Relaxed structures from a DFT study of an O vacancy near the interface of HfO2 on GaN(0001)

They can include metastable forms and reference structures, such as a clean host or a free molecule. Learned potentials proposed many of the starting structures, and made any amorphous part.

A periodic cell (Ga75H4Hf36N75O72, charge -2), relaxed in r2SCAN:
262
Lattice="11.4785 0 0 -0.4415 11.47 0 0.3635 -0.1144 23.3649" pbc="T T T"
N 6.759 0.56 0.004
N 8.989 2.637 0.097
N 5.734 3.456 0.083
N 10.969 4.729 0.145
N 1.74 6.96 0.126
N 10.245 7.882 0.093
N 0.938 10.269 0.073
N 0.563 1.601 0.188
N 2.565 3.951 0.153
N 4.824 6.539 0.203
N 7.051 8.604 0.227
N 7.994 5.637 0.275
N 9.314 10.937 0.317
N 3.668 0.83 0.418
Ga 5.715 10.099 0.564
Ga 4.35 4.67 0.723
Ga 0.555 8.432 0.695
Ga 8.806 9.083 0.73
Ga 8.486 0.879 0.755
Ga 5.367 1.645 0.822
Ga 10.75 2.927 0.838
Ga 7.53 3.793 0.761
Ga 1.242 5.239 0.807
Ga 9.82 6.118 0.814
Ga 2.805 10.343 0.847
Ga 2.271 2.135 0.889
Ga 3.38 7.849 0.882
Ga 6.612 6.895 0.965
Ga -0.356 11.395 0.976
N 8.455 0.766 2.734
N 7.567 3.818 2.749
N 4.43 4.585 2.732
N 0.493 8.393 2.716
N 8.875 9.145 2.736
N 5.781 9.969 2.704
N 5.367 1.553 2.777
N 2.262 2.253 2.834
N 10.672 3.006 2.808
N 1.341 5.314 2.777
N 9.766 6.103 2.78
N 2.704 10.672 2.84
N 6.655 6.855 2.874
N 3.56 7.616 2.86
N -0.389 11.416 2.882
Ga 6.682 0.247 3.359
Ga 3.607 0.979 3.4
Ga 8.885 2.534 3.397
Ga 5.783 3.338 3.374
Ga 2.686 4.058 3.394
Ga 11.071 4.807 3.417
Ga 8.007 5.592 3.423
Ga 4.868 6.345 3.421
Ga 1.787 7.108 3.401
Ga 10.207 7.898 3.381
Ga 7.093 8.692 3.359
Ga 4.051 9.414 3.412
Ga 0.96 10.136 3.439
Ga 9.291 10.919 3.402
Ga 0.501 1.744 3.461
N 6.688 0.234 5.338
N 5.794 3.309 5.345
N 3.594 0.994 5.368
N 0.487 1.758 5.409
N 8.887 2.525 5.372
N 2.692 4.063 5.367
N 11.077 4.816 5.388
N 8.003 5.591 5.386
N 4.9 6.351 5.388
N 1.793 7.109 5.38
N 10.2 7.882 5.364
N 7.116 8.654 5.352
N 4.039 9.404 5.384
N 0.93 10.155 5.401
N 9.311 10.929 5.367
Ga 8.44 0.735 5.996
Ga 5.367 1.507 5.954
Ga 2.267 2.268 5.981
Ga 10.645 3.038 6.029
Ga 7.561 3.804 5.988
Ga 4.464 4.57 5.984
Ga 1.364 5.328 6.011
Ga 9.766 6.104 6.015
Ga 6.667 6.877 5.993
Ga 3.568 7.625 5.994
Ga 0.476 8.377 6.026
Ga 8.871 9.149 6.01
Ga 5.8 9.923 5.991
Ga 2.709 10.675 5.987
Ga 11.076 11.435 6.002
N 5.374 1.49 7.905
N 2.264 2.267 7.932
N 7.573 3.795 7.947
N 4.474 4.566 7.935
N 2.699 10.672 7.946
N 11.519 -0.02 7.961
N 8.451 0.72 7.961
N 10.656 3.043 8.011
N 1.366 5.326 7.986
N 9.764 6.098 7.986
N 6.665 6.873 7.969
N 3.562 7.621 7.967
N 0.469 8.376 7.991
N 8.878 9.153 7.981
N 5.791 9.911 7.951
Ga 3.605 0.996 8.529
Ga 5.793 3.27 8.529
Ga 6.678 0.213 8.585
Ga 0.518 1.747 8.6
Ga 8.877 2.498 8.582
Ga 2.716 4.043 8.551
Ga 11.081 4.841 8.648
Ga 7.987 5.59 8.584
Ga 4.892 6.351 8.59
Ga 1.805 7.114 8.614
Ga 7.112 8.661 8.633
Ga 4.03 9.406 8.589
Ga 0.925 10.178 8.569
Ga 9.334 10.925 8.642
Ga 10.178 7.878 8.654
N 6.684 0.199 10.533
N 3.625 1.001 10.454
N 5.801 3.252 10.456
N 2.751 4.029 10.49
N 7.966 5.578 10.537
N 4.015 9.411 10.548
N 0.916 10.187 10.507
N 0.549 1.757 10.575
N 8.878 2.473 10.555
N 4.864 6.35 10.56
N 1.783 7.107 10.601
N 10.168 7.872 10.617
N 7.101 8.676 10.589
N 9.358 10.929 10.612
N 11.092 4.849 10.666
Ga 2.355 2.258 11.134
Ga 10.656 3.019 11.086
Ga 7.535 3.773 11.058
Ga 4.514 4.524 11.13
Ga 6.654 6.889 11.139
Ga 0.453 8.438 11.137
Ga 2.692 10.711 11.082
Ga 8.422 0.664 11.185
Ga 5.376 1.49 11.152
Ga 1.46 5.269 11.157
Ga 3.552 7.651 11.196
Ga 11.562 -0.028 11.267
Ga 9.685 6.11 11.315
Ga 5.753 9.938 11.276
Ga 8.861 9.154 11.354
O 5.33 1.292 12.948
O 10.579 2.787 12.934
O 7.509 3.655 12.922
O 4.805 4.223 12.948
H 8.843 9.237 12.903
O 2.484 11.018 12.86
O 2.487 2.374 13.021
O 2.076 5.255 12.962
O 6.409 6.895 12.975
O 0.614 8.606 13.009
O 0.309 0.076 13.133
O 8.282 0.6 13.107
O 9.234 6.206 13.089
O 3.38 7.863 13.076
O 5.613 9.924 13.13
Hf 8.803 2.453 13.934
Hf 1.533 7.027 13.913
Hf 0.688 1.932 14.002
Hf 6.469 5.101 14.088
Hf 3.901 0.823 14.165
Hf 5.14 8.04 14.175
Hf 1.223 10.185 14.349
Hf 3.377 4.35 14.373
O 4.715 6.039 14.605
O 11.442 5.964 14.691
Hf 6.885 11.073 14.67
O 6.836 8.987 14.947
Hf 9.431 6.169 15.037
O 1.864 0.786 15.143
O 8.922 4.088 15.077
O 1.485 3.41 15.209
O 3.082 10.437 15.156
O 10.455 1.837 15.374
O 5.556 0.401 15.521
O 7.754 1.684 15.544
O 3.967 2.533 15.453
O 2.424 5.902 15.457
O 1.468 8.27 15.484
O 7.429 6.313 15.565
O 6.014 4.085 15.749
O 11.329 10.141 15.814
O 8.565 10.706 15.85
O 4.314 8.385 16.095
O 9.7 7.924 16.212
Hf 0.701 4.937 16.36
Hf 7.847 8.808 16.636
Hf 10.712 0.167 16.678
Hf 5.959 2.22 16.721
Hf 4.205 10.403 16.845
Hf 9.342 3.118 16.942
O 9.991 5.238 16.858
Hf 2.999 7.173 17.012
Hf 2.522 2.209 17.069
O 6.257 10.174 17.079
Hf 0.02 8.586 17.224
O 4.593 5.809 17.282
O 2.388 4.313 17.428
Hf 6.599 5.439 17.427
O 0.83 1.184 17.535
O 0.719 6.583 17.542
O 7.498 3.439 17.593
O 11.377 3.578 17.628
O 3.566 0.515 17.653
O 6.912 7.47 17.874
O 2.018 8.904 17.879
O 9.796 1.411 18.047
O 4.431 2.866 18.102
O 10.661 10.213 18.209
O 6.087 0.891 18.312
O 8.218 9.563 18.621
O 8.417 5.747 18.836
O 4.421 9.803 18.798
Hf 3.714 4.795 18.907
Hf 10.388 5.593 18.872
O 3.229 6.856 19.047
O 10.341 7.634 19.096
Hf 6.37 10.534 19.142
Hf 11.57 2.238 19.211
O 5.815 4.891 19.249
O 2.23 2.452 19.289
Hf 4.274 1.17 19.607
O 10.067 3.666 19.642
Hf 7.952 7.578 19.679
Hf 2.883 8.944 19.79
Hf 9.647 10.469 19.944
O 1.851 4.971 20.273
O 6.451 8.851 20.343
O 2.342 10.797 20.311
O 8.346 0.123 20.376
O 11.316 0.621 20.416
O 5.547 2.503 20.649
O 5.695 0.037 20.695
O 1.299 7.735 20.752
O 9.045 8.757 20.998
Hf 6.188 4.405 21.139
O 4.072 4.726 21.128
O 10.212 5.848 21.06
O 11.235 9.845 21.144
O 6.977 6.426 21.186
O 0.309 2.99 21.264
O 7.96 3.355 21.268
Hf 10.849 7.832 21.316
Hf 7.094 1.32 21.421
O 3.003 1.503 21.418
N 3.92 8.087 21.362
Hf 2.27 3.355 21.471
Hf 2.734 6.498 21.492
Hf 1.449 -0.05 21.636
Hf 10.01 3.889 21.69
Hf 5.814 7.995 22.029
H 8.23 5.78 22.655
H 9.78 10.823 22.67
H 3.992 0.772 22.762

A periodic cell (Ga75H4Hf36N75O72, charge +2), relaxed in HSE06:
262
Lattice="11.4785 0 0 -0.4415 11.47 0 0.3635 -0.1144 23.3649" pbc="T T T"
N 6.744 0.391 0.134
N 8.94 2.535 0.078
N 5.81 3.26 0.076
N 2.577 3.899 0.091
N 4.983 6.231 0.055
N 1.701 6.892 0.089
N 10.213 7.816 0.099
N 0.908 10.183 0.146
N 0.544 1.5 0.238
N 10.952 4.644 0.16
N 6.915 8.591 0.197
N 3.657 0.92 0.343
N 8.007 5.592 0.28
N 9.269 10.863 0.354
Ga 3.484 7.388 0.542
Ga 4.392 4.455 0.698
Ga 0.522 8.34 0.712
Ga 8.841 9.008 0.748
Ga 8.511 0.835 0.845
Ga 10.718 2.848 0.844
Ga 7.556 3.739 0.787
Ga 1.235 5.16 0.774
Ga 9.828 6.048 0.832
Ga 5.381 1.56 0.893
Ga 2.209 2.19 0.899
Ga 6.149 10.151 0.896
Ga 2.446 10.802 0.948
Ga 6.613 6.765 0.965
Ga 11.051 11.321 1.027
N 3.582 7.625 2.558
N 4.437 4.53 2.688
N 1.357 5.267 2.735
N 0.494 8.353 2.698
N 8.857 9.092 2.724
N 5.803 9.95 2.743
N 8.456 0.726 2.786
N 5.36 1.506 2.811
N 2.258 2.214 2.826
N 10.668 2.96 2.798
N 7.572 3.775 2.752
N 9.772 6.058 2.776
N 6.66 6.819 2.844
N 2.699 10.645 2.796
N 11.078 11.368 2.913
Ga 1.813 7.07 3.314
Ga 8.897 2.509 3.439
Ga 5.794 3.312 3.398
Ga 2.692 4.024 3.399
Ga 11.087 4.766 3.414
Ga 8.019 5.544 3.435
Ga 4.855 6.315 3.351
Ga 10.212 7.842 3.392
Ga 7.119 8.611 3.425
Ga 4.037 9.354 3.351
Ga 9.287 10.871 3.45
Ga 6.692 0.261 3.455
Ga 3.606 0.982 3.455
Ga 0.494 1.709 3.481
Ga 0.927 10.08 3.47
N 5.802 3.289 5.342
N 2.707 4.036 5.348
N 4.891 6.338 5.305
N 1.827 7.093 5.291
N 10.214 7.861 5.345
N 4.041 9.375 5.3
N 6.693 0.214 5.372
N 3.6 0.968 5.372
N 0.5 1.736 5.408
N 8.897 2.505 5.384
N 11.093 4.796 5.365
N 8.008 5.569 5.372
N 7.121 8.628 5.354
N 0.951 10.132 5.39
N 9.318 10.899 5.381
Ga 8.46 0.716 6.026
Ga 5.37 1.498 5.986
Ga 2.273 2.252 6.002
Ga 10.663 3.024 6.037
Ga 7.569 3.784 6.004
Ga 4.472 4.558 5.977
Ga 1.384 5.317 5.982
Ga 9.779 6.08 6.008
Ga 6.661 6.842 5.982
Ga 3.577 7.603 5.976
Ga 0.501 8.345 6.005
Ga 8.889 9.12 6.026
Ga 5.796 9.895 5.995
Ga 2.725 10.649 5.995
Ga 11.091 11.415 6.012
N 11.544 -0.027 7.949
N 5.386 1.486 7.911
N 2.292 2.26 7.937
N 7.583 3.788 7.946
N 4.495 4.561 7.92
N 1.389 5.33 7.946
N 6.671 6.859 7.936
N 3.582 7.615 7.93
N 5.8 9.9 7.933
N 2.726 10.673 7.934
N 8.47 0.713 7.966
N 10.679 3.038 7.996
N 9.781 6.093 7.96
N 0.497 8.373 7.956
N 8.895 9.14 7.967
Ga 5.808 3.261 8.546
Ga 2.73 4.048 8.543
Ga 6.691 0.208 8.578
Ga 3.631 0.994 8.561
Ga 0.539 1.743 8.593
Ga 8.901 2.501 8.574
Ga 11.106 4.841 8.621
Ga 8.005 5.589 8.566
Ga 4.907 6.345 8.582
Ga 1.824 7.112 8.595
Ga 10.206 7.873 8.631
Ga 7.128 8.643 8.608
Ga 4.04 9.397 8.58
Ga 0.951 10.174 8.562
Ga 9.361 10.913 8.628
N 6.711 0.2 10.516
N 3.668 1.019 10.494
N 8.91 2.494 10.537
N 5.823 3.235 10.475
N 2.763 4.052 10.48
N 7.991 5.592 10.511
N 4.886 6.35 10.547
N 4.026 9.415 10.524
N 0.952 10.211 10.497
N 0.579 1.773 10.555
N 11.12 4.863 10.621
N 1.805 7.128 10.57
N 10.205 7.889 10.583
N 7.126 8.664 10.553
N 9.397 10.931 10.581
Ga 7.563 3.791 11.03
Ga 8.466 0.674 11.118
Ga 2.375 2.281 11.129
Ga 10.692 3.039 11.054
Ga 4.531 4.521 11.107
Ga 1.47 5.3 11.136
Ga 6.678 6.888 11.128
Ga 0.481 8.461 11.113
Ga 2.72 10.724 11.1
Ga 11.59 -0.003 11.241
Ga 5.426 1.471 11.221
Ga 3.571 7.656 11.166
Ga 5.779 9.924 11.198
Ga 9.723 6.126 11.257
Ga 8.887 9.159 11.316
O 10.63 2.84 12.908
O 7.53 3.715 12.902
O 4.782 4.184 12.933
H 8.842 9.246 12.871
O 2.525 11.071 12.882
O 8.365 0.646 13.018
O 5.485 1.157 13.048
O 2.492 2.464 13.026
O 2.03 5.338 12.961
O 9.326 6.256 13.034
O 6.423 6.882 12.971
O 0.656 8.682 12.985
O 5.63 9.904 13.047
O 0.348 0.162 13.11
O 3.402 7.89 13.052
Hf 8.829 2.499 13.856
Hf 1.573 7.136 13.925
Hf 0.714 2.005 13.991
Hf 6.412 5.085 14.069
Hf 5.148 8.044 14.14
Hf 3.929 0.823 14.238
Hf 3.322 4.389 14.313
Hf 1.193 10.281 14.318
Hf 6.741 11.188 14.436
O 4.69 6.015 14.574
O -0.01 6.105 14.733
O 9.048 4.13 15.03
Hf 9.433 6.209 14.957
O 6.726 9.142 14.976
O 1.892 0.869 15.14
O 3.035 10.488 15.209
O 7.638 1.741 15.335
O 1.482 3.492 15.263
O 10.439 1.891 15.365
O 3.985 2.568 15.45
O 2.446 6.023 15.447
O 7.44 6.271 15.49
O 1.374 8.41 15.515
O 5.554 0.335 15.61
O 11.217 10.251 15.715
O 6.028 4.112 15.798
O 8.407 10.868 15.925
O 4.28 8.331 16.018
O 9.63 8.021 16.18
Hf 0.754 5.09 16.363
Hf 7.752 9.018 16.633
Hf 10.643 0.235 16.663
Hf 6.065 2.216 16.654
O 10.059 5.365 16.842
Hf 9.474 3.245 16.869
Hf 11.347 8.616 17.02
Hf 4.046 10.289 16.958
Hf 2.546 2.276 17.05
Hf 3.083 7.133 17.102
O 2.492 4.518 17.415
Hf 6.753 5.441 17.371
O 4.726 5.933 17.391
O 6.043 9.98 17.355
O 0.835 1.292 17.494
O 7.627 3.454 17.5
O 0.824 6.762 17.571
O 3.564 0.599 17.666
O 11.431 3.764 17.704
O 7.049 7.463 17.789
O 2.603 8.976 17.933
O 9.832 1.54 18.025
O 4.484 2.851 18.099
O 10.645 10.206 18.143
O 6.265 0.998 18.365
O 8.208 9.633 18.66
Hf 3.937 4.698 18.819
O 8.472 5.714 18.807
Hf 10.433 5.583 18.904
O 10.283 7.635 19.139
O 4.332 10.402 19.128
Hf 11.564 2.277 19.169
O 5.953 4.822 19.233
Hf 6.428 10.643 19.247
O 2.173 2.765 19.276
O 3.316 6.836 19.351
Hf 4.496 1.113 19.544
Hf 8.025 7.571 19.558
O 10.127 3.7 19.7
Hf 9.649 10.47 19.938
Hf 3.09 9.01 19.965
O 11.411 0.543 20.22
O 6.333 8.786 20.23
O 8.45 0.195 20.478
O 2.104 10.54 20.491
O 5.652 2.518 20.68
O 1.356 5.059 20.732
O 1.31 7.891 20.767
O 5.871 0.131 20.874
O 3.936 4.671 20.952
O 8.965 8.731 21.008
Hf 6.21 4.403 21.142
O 10.153 5.875 21.099
O 7.031 6.388 21.076
O 2.983 1.405 21.272
O 0.294 2.757 21.318
O 8.006 3.467 21.321
Hf 2.585 6.442 21.315
Hf 10.812 7.855 21.288
Hf 2.239 3.301 21.353
O 11.044 9.905 21.36
Hf 1.325 0.017 21.618
Hf 7.209 1.425 21.56
Hf 10.086 3.903 21.697
Hf 5.996 7.867 21.924
N 3.987 8.185 21.922
H 8.288 5.686 22.647
H 3.938 0.888 22.685
H 9.746 10.738 22.709

A periodic cell (Ga75H4Hf36N75O72, charge +1, net moment 1 μB), relaxed in HSE06:
262
Lattice="11.4785 0 0 -0.4415 11.47 0 0.3635 -0.1144 23.3649" pbc="T T T"
N 6.706 0.41 0.083
N 8.944 2.588 0.081
N 5.771 3.368 0.075
N 2.565 3.959 0.119
N 10.97 4.706 0.146
N 4.878 6.374 0.132
N 1.834 7.012 0.123
N 10.243 7.858 0.079
N 4.127 9.322 0.139
N 0.976 10.246 0.105
N 0.556 1.574 0.179
N 6.981 8.613 0.195
N 8.005 5.622 0.267
N 9.314 10.911 0.324
N 3.66 0.963 0.368
Ga 4.362 4.549 0.732
Ga 0.546 8.415 0.692
Ga 8.825 9.061 0.723
Ga 8.475 0.833 0.788
Ga 10.724 2.9 0.828
Ga 7.543 3.771 0.784
Ga 1.255 5.253 0.791
Ga 9.834 6.098 0.821
Ga 5.813 10.082 0.831
Ga 2.771 10.588 0.764
Ga 5.379 1.619 0.876
Ga 2.234 2.182 0.902
Ga 3.524 7.583 0.895
Ga 6.633 6.821 0.966
Ga -0.352 11.374 0.993
N 8.458 0.751 2.749
N 4.437 4.565 2.72
N 0.504 8.382 2.696
N 8.87 9.123 2.714
N 2.722 10.653 2.749
N 5.371 1.533 2.802
N 2.259 2.246 2.831
N 10.67 2.991 2.79
N 7.568 3.805 2.752
N 1.35 5.309 2.754
N 9.771 6.091 2.773
N 3.568 7.614 2.812
N 5.807 9.962 2.772
N 6.658 6.844 2.854
N -0.384 11.404 2.883
Ga 6.702 0.262 3.423
Ga 3.6 0.968 3.406
Ga 8.894 2.524 3.412
Ga 5.79 3.326 3.399
Ga 2.686 4.049 3.403
Ga 11.079 4.792 3.41
Ga 8.019 5.575 3.434
Ga 4.876 6.324 3.432
Ga 1.784 7.095 3.399
Ga 10.217 7.884 3.38
Ga 7.12 8.658 3.409
Ga 4.043 9.408 3.41
Ga 0.972 10.126 3.423
Ga 9.299 10.902 3.412
Ga 0.495 1.737 3.468
N 5.8 3.303 5.35
N 10.21 7.879 5.348
N 6.696 0.229 5.363
N 3.597 0.981 5.355
N 0.492 1.753 5.403
N 8.894 2.52 5.372
N 2.7 4.057 5.36
N 11.086 4.81 5.372
N 8.008 5.586 5.38
N 4.903 6.347 5.373
N 1.807 7.105 5.36
N 7.124 8.643 5.361
N 4.041 9.398 5.36
N 0.949 10.151 5.375
N 9.318 10.918 5.363
Ga 8.457 0.73 6.011
Ga 5.367 1.504 5.967
Ga 2.271 2.261 5.981
Ga 10.654 3.035 6.032
Ga 7.57 3.798 5.997
Ga 4.469 4.565 5.991
Ga 1.371 5.324 6.006
Ga 9.776 6.099 6.01
Ga 6.673 6.864 6.004
Ga 3.574 7.621 5.999
Ga 0.488 8.375 6.015
Ga 8.886 9.142 6.019
Ga 5.803 9.914 6
Ga 2.716 10.668 5.996
Ga 11.089 11.428 5.995
N 11.533 -0.021 7.947
N 5.381 1.491 7.907
N 2.277 2.266 7.926
N 7.582 3.796 7.948
N 4.485 4.567 7.934
N 5.799 9.908 7.947
N 2.713 10.674 7.942
N 8.463 0.721 7.964
N 10.667 3.043 8.005
N 1.376 5.33 7.974
N 9.772 6.1 7.973
N 6.673 6.871 7.964
N 3.574 7.623 7.96
N 0.482 8.38 7.973
N 8.888 9.152 7.976
Ga 3.616 0.998 8.534
Ga 5.804 3.27 8.532
Ga 2.723 4.045 8.543
Ga 6.688 0.213 8.58
Ga 0.529 1.747 8.59
Ga 8.889 2.502 8.58
Ga 11.09 4.844 8.635
Ga 7.999 5.592 8.582
Ga 4.902 6.353 8.589
Ga 1.814 7.118 8.603
Ga 10.191 7.879 8.642
Ga 7.122 8.658 8.628
Ga 4.04 9.407 8.591
Ga 0.937 10.18 8.561
Ga 9.35 10.924 8.633
N 6.699 0.201 10.526
N 3.642 1.01 10.46
N 5.814 3.253 10.46
N 2.76 4.039 10.482
N 7.976 5.587 10.534
N 4.027 9.417 10.549
N 0.933 10.198 10.497
N 0.564 1.765 10.568
N 8.891 2.484 10.555
N 11.1 4.856 10.647
N 4.877 6.356 10.557
N 1.794 7.118 10.588
N 10.185 7.881 10.602
N 7.113 8.675 10.582
N 9.377 10.935 10.599
Ga 2.368 2.269 11.12
Ga 10.672 3.028 11.067
Ga 7.547 3.784 11.051
Ga 4.524 4.529 11.107
Ga 1.462 5.281 11.128
Ga 6.664 6.894 11.138
Ga 0.465 8.45 11.116
Ga 2.704 10.72 11.078
Ga 11.578 -0.019 11.249
Ga 8.442 0.669 11.157
Ga 5.396 1.489 11.155
Ga 3.563 7.656 11.18
Ga 9.7 6.122 11.294
Ga 8.875 9.16 11.333
Ga 5.771 9.938 11.256
O 10.601 2.797 12.923
O 7.519 3.688 12.928
O 4.802 4.238 12.941
O 2.05 5.274 12.947
H 8.844 9.254 12.891
O 2.497 11.04 12.862
O 5.376 1.273 12.961
O 2.504 2.404 13.023
O 6.407 6.896 12.986
O 0.637 8.636 12.991
O 0.334 0.093 13.127
O 8.316 0.617 13.085
O 9.27 6.24 13.075
O 3.395 7.864 13.071
O 5.658 9.923 13.122
Hf 8.819 2.476 13.895
Hf 1.544 7.061 13.89
Hf 0.698 1.938 13.981
Hf 6.433 5.106 14.08
Hf 3.919 0.836 14.156
Hf 5.136 8.038 14.176
Hf 3.339 4.348 14.319
Hf 1.225 10.212 14.329
O 4.714 6.041 14.626
Hf 6.875 11.086 14.59
O 11.451 6.008 14.704
Hf 9.438 6.188 15.006
O 6.793 9.015 14.999
O 9.015 4.101 15.06
O 1.88 0.824 15.158
O 1.494 3.417 15.218
O 3.085 10.468 15.157
O 10.464 1.838 15.367
O 2.437 5.921 15.419
O 5.577 0.385 15.544
O 7.74 1.717 15.495
O 3.983 2.537 15.45
O 1.451 8.303 15.47
O 7.443 6.285 15.565
O 6.022 4.098 15.788
O -0.148 10.177 15.806
O 8.522 10.736 15.883
O 4.262 8.382 16.113
O 9.679 7.945 16.249
Hf 0.71 4.966 16.333
Hf 10.707 0.184 16.671
Hf 6.032 2.221 16.688
Hf 7.818 8.874 16.673
Hf 4.185 10.401 16.841
Hf 9.395 3.153 16.902
O 10.01 5.293 16.875
Hf 2.521 2.22 17.018
Hf 2.996 7.11 17.012
Hf -0.01 8.574 17.154
O 6.209 10.154 17.171
O 2.436 4.373 17.386
Hf 6.67 5.453 17.398
O 4.628 5.864 17.354
O 0.85 6.62 17.471
O 0.849 1.209 17.563
O 7.559 3.463 17.573
O 11.393 3.621 17.629
O 3.544 0.529 17.693
O 6.86 7.491 17.876
O 2.051 8.93 17.86
O 9.811 1.451 18.036
O 4.43 2.827 18.097
O 10.573 10.184 18.18
O 6.101 0.917 18.359
O 8.133 9.537 18.715
Hf 3.851 4.674 18.813
O 8.416 5.856 18.838
Hf 10.365 5.62 18.887
O 4.381 9.879 18.861
O 10.683 7.626 19.122
Hf 11.53 2.258 19.195
O 5.884 4.832 19.246
O 3.187 6.834 19.242
Hf 6.338 10.572 19.182
O 2.158 2.755 19.347
Hf 4.3 1.133 19.617
O 10.062 3.714 19.646
Hf 7.758 7.582 19.732
Hf 2.796 8.977 19.663
Hf 9.622 10.457 19.945
O 11.363 0.563 20.324
O 2.293 10.76 20.324
O 8.327 0.13 20.442
O 6.253 8.858 20.453
O 5.523 2.491 20.697
O 5.683 0.057 20.752
O 1.376 5.174 20.827
O 9.035 8.651 20.923
O 3.908 4.684 20.956
O 1.468 7.987 20.959
O 10.088 5.882 21.071
Hf 6.156 4.373 21.165
O 6.833 6.437 21.212
O 11.119 9.857 21.248
O 11.688 2.868 21.278
O 7.924 3.387 21.272
Hf 10.879 7.818 21.262
O 2.932 1.476 21.359
Hf 2.682 6.44 21.4
Hf 7.074 1.325 21.502
Hf 2.152 3.336 21.455
Hf 1.405 -0.046 21.627
Hf 9.994 3.912 21.683
Hf 5.792 7.999 22.166
H 8.264 5.749 22.645
H 3.968 0.955 22.718
H 9.79 10.802 22.681
